Calculated properties

We ran DFT-PBE on pyrite iridium(IV) selenide and found that its formation energy is -0.23 eV/atom.